DFT results

At the r²SCAN level, the (010) facet of InHf in Cmcm, orthorhombic shows a surface energy of 1.06 J/m^2.

According to r²SCAN, the (0001) facet of HfSc₂N in R3̄m, rhombohedral has a surface energy of 1.20 J/m^2.

At the r²SCAN level, the (101̄0) facet of AgPt₃NaB in P6/mmm, hexagonal shows a surface energy of 1.33 J/m^2.

According to r²SCAN, the (001) facet of Cs₅Rb₁₀Cu₁₅SbO₄₀As₉ in Cm, monoclinic has a surface energy of 0.38 J/m^2.

According to r²SCAN, the (110) facet of Pd₈Ge in I4/mmm, tetragonal has a surface energy of 1.50 J/m^2.

At the r²SCAN level, the (114) surface of Cd2Pb3Bi in I41/amd shows a surface energy of 0.33 J/m^2.

According to r²SCAN, the (110) facet of In₇AuY₈O₂₄ in P1̄, triclinic has a surface energy of 1.22 J/m^2.

At the r²SCAN level, the (10-13) surface of CaSe in P63/mmc shows a surface energy of 0.69 J/m^2.

At the r²SCAN level, the (101) facet of HgCuTeBr in Pmma, orthorhombic shows a surface energy of 0.19 J/m^2.

At the r²SCAN level, the (101) facet of RhPdO₄ in P2/m, monoclinic shows a surface energy of 1.31 J/m^2.

At the r²SCAN level, the (311) facet of Ti2Ni-type CoHf₂ (no spin) shows a surface energy of 2.12 J/m^2.

At the r²SCAN level, the (112) surface of HfFeAs in Pnma shows a surface energy of 1.43 J/m^2.